{"compound": "K3TlO2", "space_group": "P-4m2", "method": "r2SCAN meta-GGA", "volume [Å³/atom]": 22.2}
{"compound": "Zr2MnN", "space_group": "Cmcm", "method": "r2SCAN+rVV10", "formation energy [eV/atom]": -1.03}
{"compound": "Y3Sc2Ni5Sb5", "space_group": "Imm2", "method": "r2SCAN meta-GGA", "net magnetic moment [μB/atom]": 0.00}
{"compound": "KNiH3", "space_group": "Pm-3m", "method": "DFT (PBE)", "formation energy [eV/atom]": -0.01}
{"compound": "TlCrF3", "space_group": "I4/mcm", "method": "r2SCAN meta-GGA", "volume [Å³/atom]": 15.3}
{"compound": "V2CN", "space_group": "P63/mmc", "method": "r2SCAN meta-GGA", "volume [Å³/atom]": 8.8}
{"compound": "EuMnSi", "space_group": "P6_3/mmc", "method": "r2SCAN meta-GGA", "volume [Å³/atom]": 22.4}
{"compound": "SrAu2Ge2", "space_group": "I4/mmm", "method": "DFT (PBE)", "density [g/cm³]": 9.40, "energy above competing phases [meV/atom]": -31, "cohesive energy [eV/atom]": 3.53, "states at Fermi level [per eV per atom]": 0.33, "experimental value": "density = 9.89 g/cm³ (ThCr2Si2 type, X-ray density, X-ray diffraction)"}
{"compound": "KCuAsO4", "space_group": "I-4", "method": "r2SCAN meta-GGA", "net magnetic moment [μB/atom]": 0.14}
{"compound": "Rb2VMoF6", "space_group": "Fm-3m", "method": "DFT (PBE)", "formation energy [eV/atom]": -2.22}
{"compound": "LaHgAsO", "space_group": "P4/nmm", "method": "DFT (PBE)", "net magnetic moment [μB/atom]": 0.00}
{"compound": "manganese metagermanate ilmenite", "method": "r2SCAN meta-GGA", "density [g/cm³]": 5.60, "energy above competing phases [meV/atom]": -11, "cohesive energy [eV/atom]": 5.02, "experimental value": "MnGeO3 (orthopyroxene (enstatite type), Pbca): density = 4.777 g/cm³ (X-ray lattice constants)"}
{"compound": "TlAg3O3", "space_group": "P2_1/c", "method": "r2SCAN meta-GGA", "volume [Å³/atom]": 15.3}
{"compound": "YNi12B6", "space_group": "R-3m", "method": "DFT (PBE)", "net magnetic moment [μB/atom]": 0.00}
{"compound": "Na3CaCoFe3O8", "space_group": "P1", "method": "r2SCAN meta-GGA", "net magnetic moment [μB/atom]": 0.12}
{"compound": "BiMg2GaS5", "space_group": "P3m1", "method": "r2SCAN meta-GGA", "net magnetic moment [μB/atom]": 0.00}